| Formula | System | Theory | Remark | Highest occupied state of the slab's upper half relative to the vacuum level [eV] | Vacuum-referenced CBM projected on the upper half of the slab [eV] |
|---|---|---|---|---|---|
| initially clean m-ZrO₂(001) with 16.8 HF/nm² adsorbed (rearranged structure) | 1.07 nm² cell | r²SCAN+rVV10 | a rebuilt layer, which a real surface needn't reach | -8.12 | -3.38 |